Simulation summary

La2MgZn3Ge4 [No. 115] | r2SCAN | formation energy per atom: -0.53 eV per atom